## SnPb5SeTeS4 (space group Pm)
HSE results
cell volume per atom: 28.7 Å3/atom

## BSe (boron monoselenide) (space group P3̄m1, #164), sheet, 3 ML
DFT-LDA results
ionization energy: 5.05 eV

## Cu₂ZrSSeTe(001) (space group C2/m, #12), 7.0 Å slab
r²SCAN results
E_vac − E_CBM: 3.93 eV

## Hf₃RuPd₂, (110) film, thickness ~9 Å, Pt replacing the outermost Pd atoms
HSE results
N(E) within ~0.2 eV of EF: 0.623 states/eV per atom

## Zr₄CuC₂N (space group R3̄m, #166), neutral antisite N on the C sublattice, supercell size: 32 atoms, reference: pure elements
r²SCAN results
remark: doubtful: the cells may differ in a second way, such as a distortion that only some of them made, so their differences needn't come from the stated change
formation energy: -1.94 eV

## D019 Co3Pt (space group P63/mmc), (0001) surface, 8.2 Å film
HSEsol results
maximum local spin moment: 2.269 μ_B

## ZrHgS2 (space group R-3m), neutral Hg vacancy, 28-atom cell
optB88-vdW results
calculated E_LUMO − E_HOMO: 0.148 eV

## V₂Pd (space group Fd3̄m, #227), neutral vanadium vacancy defect, supercell size: 24 atoms
vdW-DF3-opt1 results
remark: doubtful: the average over energy may be far from the value at the Fermi level itself, and can even change the other way
N(E) within ~0.4 eV of EF: 1.027 states/eV per atom

## La2NiTiO6 (space group R-3), (11-20) surface, 5.6 Å film
HSE results
remark: not the ground state
maximum local spin moment: 1.697 μ_B

## Ag₂AlTe₃ (space group Cc, #9), Cl substituting for Te (site 3 of 3), 1/18 substitution
GGA-PBEsol results
N(E) within ~0.4 eV of EF: 0.419 states/eV per atom

## Hf₂PtAu(100) (space group P2₁/m, #11), 10.2 Å slab
HSE results
calculated energy gap: 0.00 eV

## Ca₂CoNaN (space group P4/mmm, #123)
r²SCAN results
cell volume per atom: 19.3 Å3/atom

## Cu₃AgO₄ (space group Pmmm, #47)
r²SCAN results
N(E) within ~0.4 eV of EF: 0.522 states/eV per atom

## PbCdSnS₃ (space group P3m1, #156), neutral antisite Cd on the Pb sublattice, supercell size: 24 atoms
HISS+SOC results
calculated widest gap in the density of states around EF: 0.925 eV
calculated E_LUMO − E_HOMO: 0.925 eV

## Hf₂Ta₂WC₅ (space group R3̄m, #166), neutral C vacancy defect (next to 3 Ta and 3 W), supercell size: 40 atoms
r²SCAN results
average displacement of first-nearest-neighbor atoms away from the defect site: -0.035 Å
largest displacement magnitude among host-lattice atoms: 0.092 Å

## BaTiS₄ (space group C2/c, #15)
SCAN+rVV10 results
remark: doubtful
orientationally averaged effective hole mass (harmonic average): 1.155 m_0

## Ba₂MgAsSb(100) (space group Cmc2₁, #36), 7.1 Å slab
HSE results
E_vac − E_CBM: 2.88 eV

## Ag2SiSeTe2 (space group Cmc21), (010) surface, 7.4 Å film
HISS results
E_vac − E_CBM: 3.77 eV

## NiSnBi(112̄0) (space group R3̄m, #166), 6.4 Å slab
HSE results
remark: doubtful: it includes the strain energy of another functional's geometry
surface energy σ: 0.71 J m⁻²

## Ti3Ni2AgAl15 (space group Cm)
DFT-LDA results
N(E) within ~0.4 eV of EF: 0.519 states/eV per atom

## Mg₄Au₂Sn(101̄1) (space group R3̄m, #166), 11.9 Å slab
MS-PBEl results
work function: 3.60 eV

## Y₄CoCuS₂ (space group Pm, #6)
MACE-MPA-0 (machine-learned potential) results
excess enthalpy over a mechanical mixture of Cmcm Y₂CuS and Cmcm Y₂CoS: 4.149 meV atom⁻¹

## SrNiF4, (010) film, about 7 Å thick (on the ordered crystal's own axes), with Br for the outermost F
HSE results
maximum local spin moment: 1.749 μ_B

## IrAl3 (space group P63/mmc), Hg substituting for Al (3-fold site), 16.7% Hg
r²SCAN results
N(E) within ~0.4 eV of EF: 0.164 states/eV per atom